compound & space group & method & result \\
\hline
Na$_{2}$Cl$_{3}$F$_{6}$ & C2/c & r²SCAN & nearest neighbours (Cl–F) 1.82 Å; nearest neighbours (Na–F) 2.26 Å \\
gold niobium selenide (AuNb$_{2}$Se$_{4}$) & P3m1 & r2SCAN+rVV10 & nearest neighbours (Au–Se) 2.43 Å; nearest neighbours (Nb–Se) 2.59 Å \\
RbFeS2 & C2/c & r2SCAN+rVV10 & nearest neighbours (Fe–S) 2.23 Å; nearest neighbours (Rb–S) 3.41 Å \\
copper indium selenide (CuIn$_{2}$Se$_{4}$) & I-4 & r2SCAN+rVV10 & nearest neighbours (Cu–Se) 2.39 Å; nearest neighbours (In–Se) 2.60 Å \\
CrB-type HfAl & Cmcm & r²SCAN & nearest neighbours (Al–Al) 2.62 Å; nearest neighbours (Hf–Al) 2.86 Å \\
Sc$_{4}$Ag$_{3}$Al intermetallic & P4/mmm & r²SCAN & nearest neighbours (Sc–Ag) 2.92 Å; nearest neighbours (Sc–Al) 2.95 Å \\
Rh$_{5}$Pt$_{3}$ intermetallic & Cmmm & r²SCAN & nearest neighbours (Rh–Pt) 2.70 Å \\
Ni$_{6}$SbAs & P4/mmm & r²SCAN & nearest neighbours (Ni–As) 2.50 Å; nearest neighbours (Ni–Ni) 2.50 Å; nearest neighbours (Ni–Sb) 2.57 Å \\